Formula & Space group & System & Theory & Remark & Result \\
\hline
F at the Σ5 (310)[001] symmetric tilt grain boundary in fcc Cu & - & substituting for Cu, 2.47 solute atoms per nm² & r²SCAN & - & shortest F-Cu distance 2.06 Å; Bader charge of the F solute -0.77 e; expansion normal to the boundary, relative to the clean one 0.00 Å \\
bare TiN(100) & - & reaction [C2H3O2]* + Ru(C6H6)(chd) → [C2H3O2]Ru(C6H6)* + chd (Ru(C6H6)(chd) = (benzene)(1,3-cyclohexadiene)ruthenium) at a full inhibitor layer of acetic acid (bound by AcOH → C2H3O2* + ½ H2; 5.6 per nm²), less one molecule per cell,, 1.78 nm² cell, gas at 10 Pa & transition-state theory on optB88-vdW//r²SCAN+rVV10 & not checked against measurements; from a constrained structure, not a true saddle; its electronic state is in doubt; with estimated vibrations & log10 of the rate constant of the reaction from the adsorbed state in s⁻¹ (250 °C) -26.0 \\
α-cristobalite SiO₂(101) with 4.9 Q3 silanols (single Si-OH) per nm² & - & reaction In-O-H* + Hf(NMe2)4 → In-O-Hf(NMe2)3* + HNMe2 (next cycle's ligand exchange; following O-H* + InMe3 → O-InMe2* + CH4 and then O-InMe2* + H2O → O-InMe(OH)* + CH4 and then O-InMe(OH)* + H2O → O-In(OH)2* + CH4; the grafted In is bonded to one O and one OH of the surface), 1.63 nm² slab cell & RPBE//r²SCAN+rVV10 & not checked against measurements & adsorption energy before reaction (negative if bound) -0.29 eV; reaction energy (from the separated reactants to the separated products) -0.84 eV; reaction energy (from the separated reactants to the separated products, at the best site found) -0.78 eV; reaction energy (from the separated reactants to the adsorbed products, before desorption) -1.18 eV; desorption energy of the gaseous product 0.35 eV \\
amorphous InGaZnO4 of low density (5.53 g/cm³) & - & Ga atom (bonded to 4 O; 3.75 Å from the defect) at interstitial H (charge +1; as a hydroxyl; nearest metals Ga at 2.4 Å, In at 2.7 Å, Ga at 2.8 Å, Zn at 2.9 Å and Ga at 2.9 Å) & r²SCAN & such values missed their lab check; a learned potential made the glass & quadrupole coupling C_Q of ⁷¹Ga -10.8 MHz; field-gradient asymmetry η 0.69 \\
Si(OEt)4 adsorbed on Si(100)-(2×1), with one OH and one H on each dimer, and every OH on the same side of the row & - & molecularly adsorbed at 0.85 per nm² & r²SCAN+rVV10 & - & deformation energy of the surface 0.19 eV; deformation energy of the adsorbate 0.06 eV; interaction energy of the deformed adsorbate and surface -1.19 eV; nonlocal dispersion term of the adsorption energy -0.46 eV \\
first transition state in the aqueous oxidation of the Ge-Si bond of Ge(SiH3)(OH)2-SiH3 (a cluster model of SiGe) by peracetic acid & - & 3 further explicit waters, etchant at 1 mol/L, multistep oxidation; at this point: Ge-O forms and 3 H transfers & ωB97M-V/SMD//B3LYP-D4 & - & Ge-Si Wiberg bond order (bond to the leaving group) 0.95; intrinsic atomic orbital charge on the central Ge 0.84 e; intrinsic atomic orbital charge on the leaving Si 0.43 e; Ge-O Wiberg bond order (forming bond) 0.10 \\
reaction Ru(dmbd)(CO)3* → Ru(CH3C(CH)C(CH2)CH3)(CO)3* + H* on Ru(0001) precovered with 10.1 H per nm² & - & 1.59 nm² cell, dmbd: 2,3-dimethylbutadiene & RPBE//rev-vdW-DF2 & the search may have missed a lower arrangement of the layer; it binds differently on the clean surface & energy of the transition state less that on the clean surface, both relative to the gas 0.74 eV \\
fluorine substituting for oxygen in amorphous indium gallium zinc oxide (In:Ga:Zn = 5:1:3) & - & on a host O site, original nearest neighbours Zn (1.90 Å), Zn (2.10 Å), In (2.11 Å) and In (2.15 Å) & HSE06 & a learned potential made the glass; not checked against measurements; one site in one model & transition level below conduction band (+1/-1) -1.39 eV \\
Y3Au2 & P4/mbm & r2SCAN structure & r²SCAN + Boltzmann transport with a constant mean free path & this method missed its lab check; the bands' parts of the mean Hall coefficient nearly cancel, so unequal scattering could change even its sign & ordinary weak-field Hall coefficient at 295 K (negative if electron-like) (field along a) -3.88 ×10⁻¹⁰ m³/C; ordinary weak-field Hall coefficient at 295 K (negative if electron-like) (field along c) 14.6 ×10⁻¹⁰ m³/C; ordinary weak-field Hall coefficient at 295 K (negative if electron-like) (averaged over directions) 2.27 ×10⁻¹⁰ m³/C \\
hydroxylated β-Ga₂O₃(010) bearing 5.8 terminal OH and 5.8 μ-OH per nm² & - & band of the Ga-O stretch of OH bonded to Ga (the 3rd highest in wavenumber of 3 such; 2 modes per cell), lateral cell size 1.4 nm² & rev-vdW-DF2 & - & mean length of the stretching bonds 1.924 Å \\
Σ25 (710)[001] symmetric tilt grain boundary in bcc Ta & - & - & r²SCAN & this method missed its lab check & grain boundary energy 1.182 J/m²; excess volume per area 0.15 Å \\
Al₀.₆₇Sc₀.₃₃N (wurtzite), Ge content 6.25% of cation sites, compensating cation vacancies 2.08% of cation sites & - & unstressed, one Al₂₈Sc₁₆Ge₃N₄₈ SQS, +P to −P along the lowest unconstrained path located, 48 f.u. switched & r²SCAN+rVV10 & not checked against measurements & switching barrier 64.6 meV per formula unit \\
a-Al₂O₃ with an OH site density of 7.2 sites/nm² & - & reaction C4H10O3P* + H* → C4H10 + HO3P* at a full inhibitor layer of butylphosphonic acid (bound by BuPO3H2 + OH* → PC4H10O3* + H2O; 5.4 per nm²), lateral cell area: 1.11 nm² & transition-state theory on optB88-vdW//r²SCAN+rVV10 & r2SCAN+rVV10 missed its lab check on layers' densities and losses; a higher saddle may lie on the way; one patch of a glass that a learned potential made; other bonds change too; the loss may only thin the layer; the slab has a lower form; with estimated vibrations & log10 of the net rate per site in s⁻¹, ignoring competing reactions (150 °C) -26.3; log10 of the net rate per site in s⁻¹, ignoring competing reactions (250 °C) -18.8; log10 of the net rate per site in s⁻¹, ignoring competing reactions (350 °C) -13.7; log10 of the net rate per site in s⁻¹, ignoring competing reactions (450 °C) -10.0 \\
InAl7N8 & Cm & Mo on In's site, an ordered alloy & r²SCAN with HSE06 band edges & - & highest stable charge 3 e; lowest stable charge -1 e \\
bixbyite In₂O₃ & - & pair made of a substitutional Sn impurity at the In site and an In-site vacancy, charge -1, spin 1/2, on the In site with 6 O at a mean 2.18 Å and the In site with 6 O at a mean 2.19 Å, about C1 symmetry, nucleus: Sn with 6 O at 1.99 to 2.15 Å, part of the defect, 5.36 Å from the atom with the most spin & r²SCAN on HSE06 geometries & this charge is never the stable one; the isotropic part lacks core polarization & isotropic ¹¹⁹Sn hyperfine coupling a 2.01 MHz; axial ¹¹⁹Sn hyperfine coupling b (A∥ = a + 2b) -0.22 MHz \\
hexagonal Si₃N₄ & P6₃/m & mode I cleavage on (0001), isostructural with β-Si₃N₄, split between atomic planes separated by 1.45 Å to expose silicon and nitrogen on each face & r²SCAN+rVV10 on r²SCAN geometries & not checked against measurements; may depend on the slab's thickness & relaxed work of separation (both faces together, in the 1×1 cell) 6.07 J/m² \\